{"compound": "Nb₃CrAl₂B₂ (niobium chromium aluminum boride)", "space_group": "P3m1, no. 156", "method": "MS-B86bl", "density of states within about 0.2 eV of the Fermi level [states/eV per atom]": 0.462}
{"compound": "ordered Ta₀.₅Nb₀.₅N", "space_group": "P-3m1, no. 164", "system": "biaxially strained by -0.75% in the (11-20) plane", "method": "MS-B86bl", "density of states within about 0.2 eV of the Fermi level [states/eV per atom]": 0.257, "mean Fermi velocity [10⁵ m/s]": 4.528, "energy relative to the unstrained cell [meV/atom]": 2.594, "mean in-plane stress, positive in tension [GPa]": -4.647}
{"compound": "NbMoCr₃C₂ (niobium molybdenum chromium carbide)", "space_group": "Cm, no. 8", "method": "vdW-DF-cx", "remark": "doubtful: the average over energy may be far from the value at the Fermi level itself, and can even change the other way", "density of states within about 0.2 eV of the Fermi level [states/eV per atom]": 0.638}
{"compound": "IrCo₈ intermetallic", "space_group": "I4/mmm, no. 139", "method": "vdW-DF-cx", "density of states within about 0.2 eV of the Fermi level [states/eV per atom]": 1.353, "spin polarisation near the Fermi level [%]": -39.71, "largest spin moment on one atom [μB]": 1.567}
{"compound": "Sr₃RuO₆ (strontium ruthenium oxide)", "space_group": "C2/m, no. 12", "system": "-1% axial strain in the [100] direction", "method": "PBEsol", "density of states within about 0.2 eV of the Fermi level [states/eV per atom]": 0.488, "spin polarisation near the Fermi level [%]": 92.99, "largest spin moment on one atom [μB]": 1.271, "energy relative to the unstrained cell [meV/atom]": 0.690, "uniaxial stress, positive in tension [GPa]": -1.419}
{"compound": "AlPbCu₂Co₂Ti₂", "space_group": "P-4m2, no. 115", "system": "at the lattice parameters of Ti₂Co₂Cu₂GaAl", "method": "v2-sregTM", "density of states within about 0.2 eV of the Fermi level [states/eV per atom]": 0.576}
{"compound": "BaCrS₂ (barium chromium sulfide)", "space_group": "P4/nmm, no. 129", "method": "PBEsol", "density of states within about 0.2 eV of the Fermi level [states/eV per atom]": 0.149, "spin polarisation near the Fermi level [%]": 59.22, "largest spin moment on one atom [μB]": 3.348, "magnetocrystalline anisotropy (positive for an easy axis) [meV/atom]": 0.060, "magnetocrystalline anisotropy per volume (positive for an easy axis) [MJ/m³]": 0.418, "orbital moment of the most magnetic element [μB]": -0.021}
{"compound": "Mn₂BaPSb", "space_group": "I4mm, no. 107", "system": "at the lattice parameters of BaMn₂PAs", "method": "r2SCAN", "density of states within about 0.2 eV of the Fermi level [states/eV per atom]": 0.507, "spin polarisation near the Fermi level [%]": -16.10, "largest spin moment on one atom [μB]": 2.173}